Within ωB97M-V//r²SCAN+rVV10, the reaction Al* + 3 F* + 3 Htfac(g) → Al(tfac)3(g) + 3 HF(g) (tfac = trifluoroacetylacetonate) at the added Al atom (originally bonded to 5 F) on α-AlF₃(011̄2) with an added AlF₃ monomer (cell area 1.92 nm²) (remark: r2SCAN+rVV10 missed its lab check on which materials etch) is found to have an overall reaction energy per removed atom of 1.82 eV.

Within ωB97M-V//r²SCAN+rVV10, the reaction Sc* + 3 CH3COOH(g) → Sc vacancy holding 3 H + Sc(CH3COO)3(g) at a top Sc atom (originally bonded to 5 O) on clean Sc₂O₃(111), bixbyite (D5_3) structure (cell area 1.67 nm²) (remark: r2SCAN+rVV10 missed its lab check on which materials etch) is found to have an overall reaction energy per removed atom of -0.71 eV.